Computed values

- verneite (Na$_{2}$Ca$_{3}$Al$_{2}$F$_{14}$): r²SCAN calculated bandgap energy 8.23 eV
- HfTi$_{2}$NiPd$_{3}$As$_{4}$ [Pm, No. 6]: r²SCAN Hf 5d projected DOS at the Fermi level (states/eV per Hf atom) 0.16, Ti 3d projected DOS at the Fermi level (states/eV per Ti atom) 0.45, Ni 3d projected DOS at the Fermi level (states/eV per Ni atom) 0.17, Pd 4d projected DOS at the Fermi level (states/eV per Pd atom) 0.076, As 4s projected DOS at the Fermi level (states/eV per As atom) 0.004, As 4p projected DOS at the Fermi level (states/eV per As atom) 0.069
- CrF$_{5}$ [C2/c, No. 15]: r2SCAN+U+rVV10 volume 12.1 A^3/atom
- Na2CeTiS4 [P2/m]: HSE calculated bandgap energy 1.82 eV
- ZnMnIn$_{4}$Se$_{8}$ [P$\bar{4}$, No. 81]: r2SCAN+rVV10 shifted to the HSE06 gap long-wavelength index of refraction 2.58, optical permittivity ε$_{opt}$ 6.66, refractive index n (λ = 589 nm) 2.94, birefringence Δn at long wavelengths 0.034, 589 nm birefringence 0.070, direct absorption edge (α = 1 μm⁻¹) 2.05 eV
- Ca4Ni3Zn [Pmm2]: r²SCAN interband contribution to ε$_{2}$ at 0.5 eV 63, interband contribution to ε$_{2}$ at 0.75 eV 44, interband contribution to ε$_{2}$ at 1 eV 27, interband contribution to ε$_{2}$ at 1.25 eV 18, interband contribution to ε$_{2}$ at 1.5 eV 17, interband contribution to ε$_{2}$ at 2 eV 14
- CoPd$_{3}$Ge$_{4}$ [Pm, No. 6]: r²SCAN number of electrons in occupied 4p states per Ge atom 2.7, centre of gravity of the occupied Ge 4p states with respect to the Fermi energy -3.90 eV
- CaFe$_{3}$Si$_{2}$ [P6/mmm, No. 191]: r²SCAN closest Fe–Si contact distance 2.42 Å, closest Ca–Si contact distance 2.97 Å